When a ScRh4(110) slab (space group I4/m, no. 87) (12.9-Å-thick slab) is calculated with SCAN+rVV10, the electronic density of states near the Fermi level (within about 0.2 eV) is 1.181 states/eV per atom. We ran DFT-PBEsol on the (010) surface of Ca2PdCuAl4 (space group Amm2) (8.3 Å film) and found that its electronic density of states near the Fermi level (within about 0.2 eV) is 0.535 states/eV per atom. When an Y2Rh2Au(100) slab (space group P4/mbm, no. 127) (7.1-Å-thick slab) is calculated with TM, the electronic density of states near the Fermi level (within about 0.2 eV) is 0.630 states/eV per atom. When an YNi2Ga(10-10) slab (space group R-3m, no. 166) (11.8-Å-thick slab) is calculated with DFT-HSE06, the electronic density of states near the Fermi level (within about 0.2 eV) is 0.469 states/eV per atom. When the (11-20) surface of CoNiSn4 (space group R-3m) (8.7 Å film) is calculated with r2SCAN+rVV10 (remark: doubtful), the electronic density of states near the Fermi level (within about 0.2 eV) is 0.697 states/eV per atom. When Zr3Pd5 (space group P4/mmm, no. 123) is calculated with r2SCAN-L, the electronic density of states near the Fermi level (within about 0.2 eV) is 0.556 states/eV per atom. We ran DFT-HSE06 on Rh3Al (space group I4/mmm, no. 139) and found that its electronic density of states near the Fermi level (within about 0.2 eV) is 0.373 states/eV per atom and its average Fermi velocity is 3.757 10⁵ m/s. We ran DFT-r2SCAN on Mg2NiAg (space group P4/mmm) and found that its electronic density of states near the Fermi level (within about 0.2 eV) is 0.451 states/eV per atom and its average Fermi velocity is 6.464 10⁵ m/s. We ran HSE12 on RhPtCu2 (space group R3m) and found that its electronic density of states near the Fermi level (within about 0.2 eV) is 0.542 states/eV per atom and its average Fermi velocity is 5.421 10⁵ m/s. When a Ca3AuSn3Ge2(10-10) slab (space group P-62m, no. 189) (13.0-Å-thick slab) is calculated with DFT-PBEsol, the electronic density of states near the Fermi level (within about 0.2 eV) is 0.363 states/eV per atom. When the (110) surface of LaSc5Al4 (space group P4/mmm) (9.5 Å film) is calculated with r2SCAN+SOC, the electronic density of states near the Fermi level (within about 0.2 eV) is 0.809 states/eV per atom. When AlB2-type scandium diboride is calculated with vdW-DF3-opt2, the electronic density of states near the Fermi level (within about 0.2 eV) is 0.313 states/eV per atom and the average Fermi velocity is 5.929 10⁵ m/s. We ran DFT-r2SCAN on a Ti4C3O(11-20) slab (space group R-3m, no. 166) (6.1-Å-thick slab) and found that its electronic density of states near the Fermi level (within about 0.2 eV) is 0.549 states/eV per atom. We ran DFT-HSE06 on InAl2NAs2 (space group Cm) and found that its electronic density of states near the Fermi level (within about 0.2 eV) is 0.022 states/eV per atom. We ran mBEEF on TaV2Fe3 (space group P4/mmm) and found that its electronic density of states near the Fermi level (within about 0.2 eV) is 0.604 states/eV per atom. When a Sr4Au2N(100) slab (space group I4/mmm, no. 139) (7.6-Å-thick slab) is calculated with rev-vdW-DF2 (remark: doubtful), the electronic density of states near the Fermi level (within about 0.2 eV) is 0.582 states/eV per atom. We ran DFT-PBEsol on a W4Mo3(11-20) slab (space group R3m, no. 160) (8.9-Å-thick slab) and found that its electronic density of states near the Fermi level (within about 0.2 eV) is 0.823 states/eV per atom. When Ca4YIn5 (space group P4/mmm, no. 123) is calculated with DFT-HSE06, the electronic density of states near the Fermi level (within about 0.2 eV) is 0.376 states/eV per atom. We ran EV93 on PdZnIn4 (space group P4/mmm, no. 123) and found that its electronic density of states near the Fermi level (within about 0.2 eV) is 0.352 states/eV per atom. We ran HSEsol on a Ni7Cu3(110) slab (space group C2/m, no. 12) (10.1-Å-thick slab) and found that its electronic density of states near the Fermi level (within about 0.2 eV) is 0.223 states/eV per atom, its spin polarization ratio near the Fermi energy is 3.94 % and its largest atomic spin magnetic moment is 0.977 Bohr magnetons. We ran DFT-r2SCAN on a Ca3MgIn4(110) slab (space group P4/mmm, no. 123) (13.1-Å-thick slab) (remark: doubtful: the cell's symmetry or starting geometry may have kept it from a lower structure) and found that its electronic density of states near the Fermi level (within about 0.2 eV) is 0.381 states/eV per atom. When a MoRh2(100) slab (space group Pnma, no. 62) (4.7-Å-thick slab) is calculated with DFT-r2SCAN, the electronic density of states near the Fermi level (within about 0.2 eV) is 1.033 states/eV per atom. We ran DFT-PBEsol on an IrCo2(11-20) slab (space group P-6m2, no. 187) (6.5-Å-thick slab) (remark: not the ground state) and found that its electronic density of states near the Fermi level (within about 0.2 eV) is 1.437 states/eV per atom, its spin polarization ratio near the Fermi energy is -34.55 % and its largest atomic spin magnetic moment is 1.920 Bohr magnetons. We ran r2SCAN+D3(BJ)-ATM on a VSnO4(100) slab (space group I41md, no. 109) (9.8-Å-thick slab) and found that its electronic density of states near the Fermi level (within about 0.2 eV) is 0.171 states/eV per atom, its spin polarization ratio near the Fermi energy is 100 % and its largest atomic spin magnetic moment is 1.396 Bohr magnetons.